formula & space group & functional & result \\
\hline
Mn-Pd compound Mn$_{2}$Pd & Cmmm, orthorhombic & r2SCAN & stabilisation energy of non-collinear magnetic order with respect to the lowest-energy collinear order 0.0 meV per magnetic atom; frozen-geometry noncollinear (NCL) energy gain 0.0 meV per magnetic atom; stabilisation energy of non-coplanar magnetic order with respect to the lowest-energy planar or collinear order 0.0 meV per magnetic atom; stabilization energy of the most stable spin configuration found, collinear or not, relative to the trial's own configuration 0.0 meV per magnetic atom; net magnetic moment per magnetic atom with unconstrained spin directions 0.00 Bohr magnetons; net magnetization after relaxing the spin orientations 0.00 T \\
MgFeAlTe$_{4}$ (magnesium iron aluminum telluride) & P3m1, trigonal & r2SCAN & stabilisation energy of non-collinear magnetic order with respect to the lowest-energy collinear order 19.9 meV per magnetic atom; frozen-geometry noncollinear (NCL) energy gain 24.9 meV per magnetic atom; stabilisation energy of non-coplanar magnetic order with respect to the lowest-energy planar or collinear order 0.0 meV per magnetic atom; stabilization energy of the most stable spin configuration found, collinear or not, relative to the trial's own configuration 19.9 meV per magnetic atom; relative spin angle θ for the closest neighbors that are not collinear 120 °; net magnetic moment per magnetic atom with unconstrained spin directions 0.00 Bohr magnetons \\
WFe$_{2}$CoP$_{2}$ (tungsten iron cobalt phosphide) & Pmn2$_{1}$, orthorhombic & r2SCAN & stabilisation energy of non-collinear magnetic order with respect to the lowest-energy collinear order 0.0 meV per magnetic atom; frozen-geometry noncollinear (NCL) energy gain 0.0 meV per magnetic atom; stabilisation energy of non-coplanar magnetic order with respect to the lowest-energy planar or collinear order 0.0 meV per magnetic atom; stabilization energy of the most stable spin configuration found, collinear or not, relative to the trial's own configuration 0.0 meV per magnetic atom; net magnetic moment per magnetic atom with unconstrained spin directions 1.60 Bohr magnetons; net magnetization after relaxing the spin orientations 0.80 T \\
hexagonal Mn3Sn & P63/mmc & r2SCAN & stabilisation energy of non-collinear magnetic order with respect to the lowest-energy collinear order 74.3 meV per magnetic atom; frozen-geometry noncollinear (NCL) energy gain 73.0 meV per magnetic atom; stabilisation energy of non-coplanar magnetic order with respect to the lowest-energy planar or collinear order 0.0 meV per magnetic atom; stabilization energy of the most stable spin configuration found, collinear or not, relative to the trial's own configuration 84.8 meV per magnetic atom; ΔE = E(FM) − E(lowest order, noncollinear included) 122 meV per magnetic atom \\
bixbyite-type Fe$_{2}$O$_{3}$ & - & r2SCAN+U & stabilisation energy of non-collinear magnetic order with respect to the lowest-energy collinear order 0.0 meV per magnetic atom; frozen-geometry noncollinear (NCL) energy gain 4.2 meV per magnetic atom; stabilisation energy of non-coplanar magnetic order with respect to the lowest-energy planar or collinear order 0.0 meV per magnetic atom; stabilization energy of the most stable spin configuration found, collinear or not, relative to the trial's own configuration 0.0 meV per magnetic atom; net magnetic moment per magnetic atom with unconstrained spin directions 0.00 Bohr magnetons; net magnetization after relaxing the spin orientations 0.00 T \\
Fe2GeO5 & Pnnm & r2SCAN & stabilisation energy of non-collinear magnetic order with respect to the lowest-energy collinear order 2.5 meV per magnetic atom; frozen-geometry noncollinear (NCL) energy gain 3.5 meV per magnetic atom; stabilisation energy of non-coplanar magnetic order with respect to the lowest-energy planar or collinear order 0.0 meV per magnetic atom; stabilization energy of the most stable spin configuration found, collinear or not, relative to the trial's own configuration 2.5 meV per magnetic atom; relative spin angle θ for the closest neighbors that are not collinear 34 °; net magnetic moment per magnetic atom with unconstrained spin directions 0.00 Bohr magnetons \\
CuFeO$_{2}$ (copper iron oxide) & I2$_{1}$3, cubic & r2SCAN+U & stabilisation energy of non-collinear magnetic order with respect to the lowest-energy collinear order 19.2 meV per magnetic atom; frozen-geometry noncollinear (NCL) energy gain 21.5 meV per magnetic atom; stabilisation energy of non-coplanar magnetic order with respect to the lowest-energy planar or collinear order 0.0 meV per magnetic atom; stabilization energy of the most stable spin configuration found, collinear or not, relative to the trial's own configuration 19.2 meV per magnetic atom; relative spin angle θ for the closest neighbors that are not collinear 120 °; net magnetic moment per magnetic atom with unconstrained spin directions 0.00 Bohr magnetons \\
Ba$_{2}$Fe$_{2}$O$_{5}$ (barium iron oxide) & Ama2, orthorhombic & r2SCAN & stabilisation energy of non-collinear magnetic order with respect to the lowest-energy collinear order 0.0 meV per magnetic atom; frozen-geometry noncollinear (NCL) energy gain 0.0 meV per magnetic atom; stabilisation energy of non-coplanar magnetic order with respect to the lowest-energy planar or collinear order 0.0 meV per magnetic atom; stabilization energy of the most stable spin configuration found, collinear or not, relative to the trial's own configuration 0.0 meV per magnetic atom; net magnetic moment per magnetic atom with unconstrained spin directions 0.00 Bohr magnetons; net magnetization after relaxing the spin orientations 0.00 T \\